At the r2SCAN level, Li2TiTeO6 [Pnn2] shows a density of 4.53 g/cc and an E_coh per atom of 4.90 eV per atom.
According to r2SCAN, Au3SbS3 [R3c] has an elastic shear modulus of 14 GPa and a Young's modulus (Y) of 37 GPa.